Simulation summary

Task: estimate the RPBE//rev-vdW-DF2 result for CH3C on Co/Si-terminated CoSi(100) (remark: the same calculation in rev-vdW-DF2 missed its lab check).
Answer: formation energy (against CH4(g) and H2(g)) 2.60 eV

Q: What does r²SCAN+rVV10 give for the reaction Si-O + HCl → Si-Cl + H-O of one molecule with one Si-O bond in OSG (SiCOH) with one methyl group per three Si atoms (modeled as Si30C10O55H30) (at one 1.63 Å bond picked for a low product, with the attacked Si bonded to 3 O and 1 C, and the leaving O to 2 Si at an angle of 151° to the bond) (remark: the glass is a bond-switching model)?
A: The zero-point correction to the energy of the molecule beside the bond before it reacts (relative to the free gas and the empty glass) is 0.06 eV and the zero-point correction to the reaction energy (from the free gas and the empty glass) is 0.13 eV.

Q: What does ωB97M-V//ωB97X-D3(BJ) give for the gas-phase dissociation MoCpBr2⁻ → MoBr2 + Cp⁻ (remark: not checked against measurements)?
A: The dissociation energy at 0 K is 3.97 eV.

Q: What does ωB97M-V/SMD//B3LYP-D4 with no outer waters and a literature proton hydration energy give for the dissociation of C2H7NO into H⁺ and C2H6NO⁻ in aqueous solution (ligand, in any protonation state: ethanolamine) (remark: this method missed its lab check; the method's mean absolute error on like measurements is 3.0 log units)?
A: The pKa at 25 °C is 23.7 and the standard Gibbs energy of reaction at 25 °C is 135.1 kJ/mol.

Task: estimate the CCSD(T)//ωB97X-D3(BJ) result for electron-impact ion-pair formation from gas-phase W(O)H giving WH⁺ and O⁻ (remark: not checked against measurements; some of this molecule's thresholds have a large triples correction).
Answer: thermochemical threshold energy at 0 K 13.76 eV

Task: estimate the r²SCAN ΔSCF on r²SCAN+rVV10 geometries result for a surface Ru atom (bonded to 6 Al and 4 Ru, and to F of the adsorbate; level with the adsorbate-free surface's top heavy atom; one of 2 alike) beside reacted SF6 (split into F3S (on Ru), 2 × F (on Al and Ru) and F (on Al)) on clean RuAl(110) surface (coverage 1.00 per nm²) (remark: its lab check passed, but had no case like this; its calibration, in a metal, may not carry over; other products may be lower).
Answer: core-level Ru 3d5/2 binding energy (from the Fermi level, calibrated to one measured line) 278.57 eV

Q: What does r²SCAN + a Boltzmann size-effect model give for CrB-type yttrium monosilicide [#63] ((001) top surface, current along [100], single crystal with fully diffuse surfaces) (remark: not checked against measurements; its bulk resistivity comes from a calculation that missed its lab check)?
A: The thin-film resistivity at 295 K (5 nm thick) is 165 μΩ cm, the thin-film resistivity at 295 K (10 nm thick) is 119 μΩ cm and the thin-film resistivity at 295 K (20 nm thick) is 95.5 μΩ cm.

Task: estimate the r²SCAN ΔSCF on r²SCAN+rVV10 geometries result for a C atom (in C4H12N2Si; bonded to 3 H and N; one of 4 alike) of reacted SiH2(NMe2)2 (split into C4H13N2Si (on Ru) and H (on Ru)) on adsorbate-free Ru (0001) facet (coverage 0.99 per nm²) (remark: not checked against measurements; other products may be lower; the hole is probably overscreened in this small cell; a charge-transfer final state, so the main line may lie higher).
Answer: core-level C 1s binding-energy shift (relative to C bonded to 3 H and N in gaseous SiH2(NMe2)2, after adding the adsorbate-free surface's work function) -0.50 eV and final-state (screening) part of the C 1s shift (relative to C bonded to 3 H and N in gaseous SiH2(NMe2)2, after adding the adsorbate-free surface's work function) -1.71 eV

Task: estimate the binary-encounter-Bethe (BEB) theory on Hartree-Fock orbitals with an ωB97M-V threshold result for gaseous ZnH2 (name: zinc dihydride) (remark: not checked against measurements).
Answer: total electron-impact ionization cross section at 100 eV 3.76 Å², total electron-impact ionization cross section at 200 eV 3.16 Å², total electron-impact ionization cross section at 500 eV 2.10 Å² and total electron-impact ionization cross section at 1000 eV 1.38 Å²

Task: estimate the ωB97X-D3(BJ) result for gaseous [(CuH)2]⁺ (doublet, rearranged, cation of: copper monohydride dimer).
Answer: Cu-Cu distance 2.355 Å and shortest Cu-H distance 1.666 Å

Q: What does ωB97X-D3(BJ) give for gaseous Ni(CO)3(py)⁻ (doublet, anion of: tricarbonyl(pyridine)nickel)?
A: The shortest Ni-C distance (center to ligand) is 1.793 Å, the longest Ni-C distance (center to ligand) is 1.805 Å, the Ni-N distance is 2.027 Å, the smallest C-Ni-C angle is 112 degrees, the largest C-Ni-C angle is 113 degrees and the smallest C-Ni-N angle is 105 degrees.

Task: estimate the DFT (LDA) result for NaCl-type MgO with 1 Be substituted for Mg per 16 formula units ((001) film at 0% biaxial strain, space group R3m, pseudocubic axes a ≤ b, single domain at 0 K and fixed strain) (remark: not checked against measurements; r2SCAN+rVV10 misses the rise in permittivity seen in real (Be,Mg)O films).
Answer: permittivity between fields of ±1 MV/cm (normal to the film) 9.95, polarization induced by 1 MV/cm (normal to the film, in the stiffer sense) 0.79 μC/cm² and energy density stored at 1 MV/cm (normal to the film, in the stiffer sense) 0.40 J/cm³